When orthorhombic GaCuPd3 (Cmcm) is calculated with r²SCAN, the states at the Fermi level per eV per atom of its element (Pd 4d) is 0.20, the states at the Fermi level per eV per atom of its element (Cu 3d) is 0.12, the states at the Fermi level per eV per atom of its element (Ga 4s) is 0.054 and the states at the Fermi level per eV per atom of its element (Ga 4p) is 0.31.
We ran r²SCAN+rVV10 on orthorhombic InLiCs2Sb2 (Ibam) and found that its mean Bader basin volume (Cs) is 41.4 Å³, its mean Bader basin volume (Li) is 4.5 Å³, its mean Bader basin volume (In) is 24.8 Å³ and its mean Bader basin volume (Sb) is 52.2 Å³.
When tetragonal Ga2Ag5Mg (I4/mmm) is calculated with r²SCAN, the width of hyperbolic range is 0.00 eV and the mean interband ε2 from 800 to 2500 nm is 34.
When orthorhombic Ag5SiS4 (Pmmn) is calculated with r²SCAN, the states at the Fermi level is 0.23 per eV per atom.